compound & space group & case & theory & remark & result & expt. \\
\hline
Li$_{6}$CoSn$_{2}$ & #189 & - & LDA & - & near-E$_{F}$ spin polarization -58.62 %; largest single-site spin moment (m$_{max}$) 1.242 μ_B & - \\
PbTiO$_{2}$Te & #123 & - & MACE-MPA-0 (machine-learned potential) & - & compression modulus 69 GPa & - \\
Cs$_{4}$Cu$_{3}$NiF$_{12}$ & #229 & - & r²SCAN & - & magnetic moment 0.05 μ_B/atom & - \\
Li$_{6}$CO & #187 & - & r²SCAN & - & cell volume per atom 9.5 Å³ per atom & - \\
BaCaZr$_{2}$O$_{6}$ & #123 & started as P4/mmm (form 2) & rigid-ion Morse (force field) & - & energy relative to the P4/mmm (form 1) phase -1.36 meV/atom & - \\
Cs$_{2}$AuBiI$_{6}$ & #123 & - & r²SCAN & - & crystallographic density D$_{x}$ 5.274 g cm⁻³; average nearest-neighbor distance 3.224 angstrom; a 6.015 angstrom; unit-cell parameter c 12.47 angstrom; mean bond length between the Bi site and its 6 nearest neighbours 3.032 angstrom & - \\
PbZnSe2 & P63mc & - & GGA-PBE & - & orientationally averaged effective hole mass (harmonic average) 0.759 mₑ & - \\
AuLiGa$_{2}$ & #225 & - & MACE-MPA-0 (machine-learned potential) & - & heat of formation -0.32 eV per atom & - \\
W3MoS2Te6 & Pm & at 1 GPa & PBE+D3(BJ) & - & near-Fermi-level density of states (DOS, window half-width ≈ 0.4 eV) 0.314 states/eV per atom & - \\
AlGa3P4 & P-43m & +2.4% biaxial strain in the (001) plane, other dimensions held & GGA-PBEsol & - & orientationally averaged effective hole mass (harmonic average) 0.221 mₑ; strain-induced change in total energy 12.92 meV/atom; half-trace of the in-plane stress tensor (compression negative) 4.217 GPa & - \\
GaAl3As4 & Cm & - & LDA & doubtful & ε(0) 12.2 & - \\
tantalum dioxide fluoride & #123 & -3.6% uniaxial strain along [001] & GGA-PBE & - & a 3.893 angstrom; unit-cell parameter c 3.961 angstrom; crystallographic density D$_{x}$ 6.416 g cm⁻³; average nearest-neighbor distance 1.955 angstrom; minimum first-shell distance around F 1.980 angstrom; longest F–neighbour distance in the first coordination sphere 1.980 angstrom & - \\
Ca$_{2}$CoVO$_{6}$ & #123 & - & GGA-PBE & - & cell volume per atom 10.8 Å³ per atom & - \\
In$_{8}$Te$_{2}$Se$_{5}$S & #6 & - & PBE+D3(BJ) & doubtful: the gap is so narrow that the bands may be inverted & orientationally averaged effective hole mass (harmonic average) 0.106 mₑ & - \\
Sc$_{4}$CN$_{3}$ & #221 & - & LDA & - & compression modulus 208 GPa & - \\
MoCu5 & Cm & - & PET-OMat-S (machine-learned potential) & without LO-TO splitting & maximum zone-center phonon frequency (no LO-TO splitting) 248 cm^-1 & - \\
LuVO$_{3}$ & #221 & on the lattice of LaVO3 & TPSS & doubtful & magnetic moment 0.40 μ_B/atom & - \\
Zr$_{4}$Al$_{3}$ & #191 & - & LAK & - & near-Fermi-level density of states (DOS, window half-width ≈ 0.2 eV) 0.414 states/eV per atom & - \\
Sn$_{2}$PbSi$_{5}$ & #35 & - & GFN1-xTB (tight binding) & - & cell volume per atom 25.6 Å³ per atom & - \\
matlockite (PbFCl) & P4/nmm & -3% biaxial strain in the (001) plane & GLLB-SC & - & orientationally averaged effective hole mass (harmonic average) 0.972 mₑ & - \\
α-TiPd & - & +3% uniaxial strain along [010] & PET-MAD-S 1.6 (machine-learned potential) & - & softest optical mode frequency at q = 0 (negative if unstable) 80.82 cm^-1 & - \\
Ge3Si3N8 & C2 & +0.5% uniaxial strain along [100] & GGA-PBE & - & longest Ge–neighbour distance in the first coordination sphere 1.881 angstrom; mean lateral strain ε$_{lat}$ -0.123 % & - \\
NbW$_{3}$S$_{7}$Se & #6 & -0.75% uniaxial strain along [010] & PBE+D3(BJ) & - & a 5.567 angstrom; b-axis lattice constant 3.182 angstrom; unit-cell parameter c 12.07 angstrom; crystallographic density D$_{x}$ 7.359 g cm⁻³; average nearest-neighbor distance 2.421 angstrom; minimum first-shell distance around S 2.405 angstrom & - \\
Fe$_{3}$NiP & #221 & - & r²SCAN & - & computed VBM–CBM gap 0.00 eV & - \\
lanthanum(III) oxide & #115 & - & HSE & - & computed E$_{g}$^dir 3.600 eV & La2O3 (C-form, Ia-3): optical gap 5.6 eV (film, onset of strong absorption, UV absorption edge) \\
SrMg$_{2}$ Laves phase & - & - & GGA-PBE & - & heat of formation -0.11 eV per atom & formation enthalpy -21.3 kJ/mol (MgZn2 type (C14), 298 K) \\
Na$_{4}$Mg$_{2}$SeS$_{3}$ & #42 & - & GGA-PBEsol & - & longest Mg–neighbour distance in the first coordination sphere 2.709 angstrom & - \\
BeTeO$_{4}$ & #82 & +1.8% shear strain between [100] and [001] & GGA-PBEsol & - & softest optical mode frequency at q = 0 (negative if unstable) 150.5 cm^-1; mean electronic dielectric constant ε$_{∞}$ 3.128; long-wavelength index of refraction (isotropic average) 1.769 & - \\
SnGeSeTe & Pm & - & HSE06@PBE & - & computed VBM–CBM gap 0.87 eV & - \\
Si$_{3}$CGe$_{2}$ & #156 & -4.5% biaxial strain in the (0001) plane & LDA & - & near-Fermi-level density of states (DOS, window half-width ≈ 0.2 eV) 0.252 states/eV per atom & - \\
Ni$_{4}$AgCuSn$_{2}$ & #123 & +2.25% shear strain between [100] and [001] & GGA-PBE & - & near-Fermi-level density of states (DOS, window half-width ≈ 0.2 eV) 0.596 states/eV per atom; strain-induced change in total energy 1.711 meV/atom; shear stress τ 1.788 GPa & - \\
LaSb$_{2}$As$_{3}$ & #187 & - & PET-OMAD-S (machine-learned potential) & without LO-TO splitting & maximum zone-center phonon frequency (no LO-TO splitting) 178 cm^-1 & - \\